{"formula": "cubic Fr2NaScAt6", "sg": "Fm-3m, no. 225", "xc": "r2SCAN+rVV10", "main component Vzz of the EFG tensor at Fr [×10²¹ V/m²]": 0.00, "main component Vzz of the EFG tensor at Na [×10²¹ V/m²]": 0.00, "main component Vzz of the EFG tensor at Sc [×10²¹ V/m²]": 0.00, "main component Vzz of the EFG tensor at At [×10²¹ V/m²]": 45.9, "At quadrupolar asymmetry parameter ηQ": 0.00}